1. zinc blende Si0.5Ge0.5, W interstitial, atomically ordered alloy, net magnetization 1 μB/cell (q = +1), 0 μB/cell (q = 0): HISS (remark: from an extrapolated curve; such barriers missed their lab check, and real ones can be far lower) classical hole trapping barrier from configuration-coordinate potential energy curves, defect charge 0 before capture 0.46 eV